First-principles data

PET-OMat-S (machine-learned potential) predicts that Ru3CoNi4 (P4/mmm, no. 123) has a G_Hill of 104.0 GPa, a polycrystalline Young's modulus (Hill) of 270.2 GPa, a second-order elastic constant C11 of 350.9 GPa, a second-order elastic constant C12 of 156.7 GPa, a second-order elastic constant C13 of 178.5 GPa and a second-order elastic constant C33 of 288.4 GPa.

SevenNet-0 (machine-learned potential) gives HfIrPd (Cmcm, no. 63) (remark: doubtful: it relaxed to a cell whose proportions differ from the given one's by over 8%) a G_Hill of 22.03 GPa, a polycrystalline Young's modulus (Hill) of 63.53 GPa, a ν_VRH of 0.442, a speed of sound (longitudinal, polycrystalline) of 3.678 km/s, a shear sound speed (polycrystalline) of 1.186 km/s and a Debye temperature ΘD from the average sound velocity of 156.8 K.

PET-OMat-S (machine-learned potential) gives PbGeS2 (P4/mmm, no. 123) a G_Hill of 31.10 GPa, a polycrystalline Young's modulus (Hill) of 80.07 GPa, a second-order elastic constant C11 of 101.7 GPa, a second-order elastic constant C12 of 64.45 GPa, a second-order elastic constant C13 of 21.84 GPa and a second-order elastic constant C33 of 144.9 GPa.

PET-OMat-S (machine-learned potential) gives Cu2PbSe2Te (Imm2, no. 44) a G_Hill of 11.58 GPa, a polycrystalline Young's modulus (Hill) of 32.17 GPa, a ν_VRH of 0.389, a speed of sound (longitudinal, polycrystalline) of 3.141 km/s, a shear sound speed (polycrystalline) of 1.338 km/s and a Debye temperature ΘD from the average sound velocity of 151.0 K.

MACE-MPA-0 (machine-learned potential) predicts that Ir2CoAl3 (P4/mmm, no. 123) has a G_Hill of 117.8 GPa, a polycrystalline Young's modulus (Hill) of 303.5 GPa, a second-order elastic constant C11 of 378.9 GPa, a second-order elastic constant C12 of 165.1 GPa, a second-order elastic constant C13 of 175.7 GPa and a second-order elastic constant C33 of 363.6 GPa.

DFT (PBEsol) predicts that NaBiTi2O6 (P4mm, no. 99) (remark: doubtful: it relaxed to a cell whose proportions differ from the given one's by over 8%) has a G_Hill of 31.81 GPa, a polycrystalline Young's modulus (Hill) of 83.27 GPa, an energy relative to the C2/c phase of -44.80 meV atom⁻¹, a ν_VRH of 0.309 and a speed of sound (longitudinal, polycrystalline) of 4.482 km/s.

MACE-MPA-0 (machine-learned potential) predicts that Ru2Pt2Ni5 (C2/m, no. 12) has a G_Hill of 91.36 GPa, a polycrystalline Young's modulus (Hill) of 241.2 GPa, a ν_VRH of 0.320, a speed of sound (longitudinal, polycrystalline) of 5.198 km/s, a shear sound speed (polycrystalline) of 2.675 km/s and a Debye temperature ΘD from the average sound velocity of 381.2 K.

PET-OMat-S (machine-learned potential) gives Sc3PtGaAl2SnGe (Ima2, no. 46) a G_Hill of 44.82 GPa, a polycrystalline Young's modulus (Hill) of 115.4 GPa, a ν_VRH of 0.287, a speed of sound (longitudinal, polycrystalline) of 4.891 km/s, a shear sound speed (polycrystalline) of 2.673 km/s and a Debye temperature ΘD from the average sound velocity of 332.8 K.

DFT (PBEsol) predicts that ordered Hf0.25Zr0.75Sb0.5As0.5 (P3m1, no. 156) has a G_Hill of 63.86 GPa, a polycrystalline Young's modulus (Hill) of 162.4 GPa, a second-order elastic constant C11 of 168.1 GPa, a second-order elastic constant C12 of 81.75 GPa, a second-order elastic constant C13 of 96.09 GPa and a second-order elastic constant C33 of 186.6 GPa.

PET-OMat-S (machine-learned potential) gives Ni2BC (Cc, no. 9) a G_Hill of 45.38 GPa, a polycrystalline Young's modulus (Hill) of 122.1 GPa, a largest normal-mode wavenumber at the simulation cell's Brillouin-zone center of 1149 cm-1, an energy relative to the Amm2 ordering of 16.03 meV atom⁻¹, a ν_VRH of 0.345 and a speed of sound (longitudinal, polycrystalline) of 5.246 km/s.

DFT (PBEsol) gives Cs3KPd2H4 (Amm2) a G_Hill of 5.14 GPa, a polycrystalline Young's modulus (Hill) of 13.84 GPa, a ν_VRH of 0.345, a speed of sound (longitudinal, polycrystalline) of 2.212 km/s and a shear sound speed (polycrystalline) of 1.076 km/s.

PET-OMat-S (machine-learned potential) gives AgNi3Sn3 (Cm, no. 8) a G_Hill of 35.22 GPa, a polycrystalline Young's modulus (Hill) of 94.44 GPa, a ν_VRH of 0.341, a speed of sound (longitudinal, polycrystalline) of 4.125 km/s, a shear sound speed (polycrystalline) of 2.027 km/s and a Debye temperature ΘD from the average sound velocity of 260.0 K.

PET-OMat-S (machine-learned potential) gives HfTiRuNi (P4mm, no. 99) a G_Hill of 49.32 GPa, a polycrystalline Young's modulus (Hill) of 134.9 GPa, a second-order elastic constant C11 of 252.7 GPa, a second-order elastic constant C12 of 104.5 GPa, a second-order elastic constant C13 of 153.1 GPa and a second-order elastic constant C33 of 197.7 GPa.

PET-OMat-S+D3(BJ) (machine-learned potential) gives ordered BiSbS0.5Te2.5 (R3m, no. 160) a G_Hill of 16.50 GPa, a polycrystalline Young's modulus (Hill) of 42.60 GPa, a second-order elastic constant C11 of 63.40 GPa, a second-order elastic constant C12 of 21.37 GPa, a second-order elastic constant C13 of 25.46 GPa and a second-order elastic constant C33 of 39.72 GPa.

SevenNet-l3i5 (machine-learned potential) predicts that TaZnAl2 (I-4m2, no. 119) has a G_Hill of 36.57 GPa, a polycrystalline Young's modulus (Hill) of 99.98 GPa, an energy relative to the I4/mmm phase of -11.25 meV atom⁻¹, a ν_VRH of 0.367, a speed of sound (longitudinal, polycrystalline) of 4.680 km/s and a shear sound speed (polycrystalline) of 2.146 km/s.

DFT (PBEsol) gives InAl5PAs5 (Pmm2, no. 25) a G_Hill of 37.89 GPa, a polycrystalline Young's modulus (Hill) of 96.62 GPa, a ν_VRH of 0.275, an empirically estimated Vickers hardness of 5.722 GPa and a speed of sound (longitudinal, polycrystalline) of 5.599 km/s.

DFT (PBEsol) gives Ga5InN6 (Pmm2) a G_Hill of 94.22 GPa, a polycrystalline Young's modulus (Hill) of 240.0 GPa, a ν_VRH of 0.273, an empirically estimated Vickers hardness of 14.23 GPa and a speed of sound (longitudinal, polycrystalline) of 6.912 km/s.

MACE-MPA-0 (machine-learned potential) gives V2Rh3 (I4/mmm, no. 139) a G_Hill of 87.93 GPa, a polycrystalline Young's modulus (Hill) of 231.2 GPa, a second-order elastic constant C11 of 357.4 GPa, a second-order elastic constant C12 of 81.81 GPa, a second-order elastic constant C13 of 167.9 GPa and a second-order elastic constant C33 of 330.2 GPa.

PET-OMat-S (machine-learned potential) gives Fe3Pb4 (C2/m, no. 12) a G_Hill of 28.30 GPa, a polycrystalline Young's modulus (Hill) of 72.76 GPa, a largest normal-mode wavenumber at the simulation cell's Brillouin-zone center of 190.9 cm-1, a ν_VRH of 0.285, a speed of sound (longitudinal, polycrystalline) of 2.930 km/s and a shear sound speed (polycrystalline) of 1.606 km/s.

PET-OMat-S (machine-learned potential) gives Co3Mn2Al2Ni (P-4m2, no. 115) a G_Hill of 97.53 GPa, a polycrystalline Young's modulus (Hill) of 249.5 GPa, a second-order elastic constant C11 of 346.8 GPa, a second-order elastic constant C12 of 67.23 GPa, a second-order elastic constant C13 of 150.1 GPa and a second-order elastic constant C33 of 264.2 GPa.

PET-OMat-S (machine-learned potential) gives Sc4RuFe (I422) (at 4 GPa) a G_Hill of 25.02 GPa, a polycrystalline Young's modulus (Hill) of 69.19 GPa, a second-order elastic constant C11 of 131.7 GPa, a second-order elastic constant C12 of 87.25 GPa, a second-order elastic constant C13 of 67.79 GPa and a second-order elastic constant C33 of 175.7 GPa.

MACE-MPA-0+D3(BJ) (machine-learned potential) gives ordered CuBS0.5Se1.5 (Pc, no. 7) a G_Hill of 37.38 GPa, a polycrystalline Young's modulus (Hill) of 99.97 GPa, a largest normal-mode wavenumber at the simulation cell's Brillouin-zone center of 556.9 cm-1, an E − E(C2 order, 50% unlike pairs) of 3.960 meV atom⁻¹, a ν_VRH of 0.337 and a speed of sound (longitudinal, polycrystalline) of 5.329 km/s.

PET-OMAD-S (machine-learned potential) predicts that Au3Bi3Te5Se (Cm, no. 8) (remark: doubtful: the cells may differ in a second way, such as a distortion that only some of them made, so their differences needn't come from the stated change) has a G_Hill of 10.15 GPa and a polycrystalline Young's modulus (Hill) of 27.73 GPa.

rigid-ion Morse (force field) gives ZrGeO4 (R-3m) a G_Hill of 81.42 GPa, a polycrystalline Young's modulus (Hill) of 222.9 GPa, a second-order elastic constant C11 of 376.9 GPa, a second-order elastic constant C12 of 206.1 GPa, a second-order elastic constant C13 of 248.0 GPa and a second-order elastic constant C33 of 413.1 GPa.

PET-OMat-S (machine-learned potential) gives La2PtPd (Pmc21) a G_Hill of 17.73 GPa, a polycrystalline Young's modulus (Hill) of 49.33 GPa, a ν_VRH of 0.391, a speed of sound (longitudinal, polycrystalline) of 3.248 km/s, a shear sound speed (polycrystalline) of 1.372 km/s and a Debye temperature ΘD from the average sound velocity of 156.8 K.

PET-OMat-S (machine-learned potential) predicts that Cd3Be2Se5 (Imm2, no. 44) has a G_Hill of 23.89 GPa, a polycrystalline Young's modulus (Hill) of 62.39 GPa, a ν_VRH of 0.306, a speed of sound (longitudinal, polycrystalline) of 4.068 km/s, a shear sound speed (polycrystalline) of 2.152 km/s and a Debye temperature ΘD from the average sound velocity of 247.8 K.

PET-OMat-S (machine-learned potential) predicts that TiNiAl (P6_3/mmc, no. 194) (same cell size and shape as TiPdAl) has a G_Hill of 31.56 GPa, a polycrystalline Young's modulus (Hill) of 83.83 GPa, a second-order elastic constant C11 of 153.2 GPa, a second-order elastic constant C12 of 66.72 GPa, a second-order elastic constant C13 of 51.75 GPa and a second-order elastic constant C33 of 103.4 GPa.

PET-OMat-S (machine-learned potential) predicts that Mg2Cd5Se2Te5 (R3m) has a G_Hill of 13.81 GPa, a polycrystalline Young's modulus (Hill) of 36.79 GPa, a second-order elastic constant C11 of 58.34 GPa, a second-order elastic constant C12 of 27.30 GPa, a second-order elastic constant C13 of 23.75 GPa and a second-order elastic constant C33 of 63.30 GPa.

EAM (force field) predicts that Co4Pt3Ni3 (P3m1, no. 156) has a G_Hill of 58.39 GPa, a polycrystalline Young's modulus (Hill) of 158.6 GPa, a second-order elastic constant C11 of 263.8 GPa, a second-order elastic constant C12 of 166.0 GPa, a second-order elastic constant C13 of 132.9 GPa and a second-order elastic constant C33 of 289.3 GPa.

DFT (PBEsol) gives ordered Ge0.625Si0.375 (P-4m2, no. 115) a G_Hill of 53.64 GPa, a polycrystalline Young's modulus (Hill) of 131.2 GPa, a second-order elastic constant C11 of 158.7 GPa, a second-order elastic constant C12 of 26.52 GPa and a second-order elastic constant C13 of 52.26 GPa.

PET-OMat-S (machine-learned potential) predicts that InB6As7 (R3, no. 146) has a G_Hill of 83.31 GPa, a polycrystalline Young's modulus (Hill) of 199.0 GPa, a second-order elastic constant C11 of 224.3 GPa, a second-order elastic constant C12 of 52.77 GPa, a second-order elastic constant C13 of 44.46 GPa and a second-order elastic constant C33 of 243.6 GPa.

PET-OMAD-S+D3(BJ) (machine-learned potential) gives K2Li2HfS4 (C2/m) (on the lattice of K2Li2HfSe4) a G_Hill of 17.61 GPa, a polycrystalline Young's modulus (Hill) of 41.73 GPa, a ν_VRH of 0.185, a speed of sound (longitudinal, polycrystalline) of 3.699 km/s, a shear sound speed (polycrystalline) of 2.300 km/s and a Debye temperature ΘD from the average sound velocity of 268.9 K.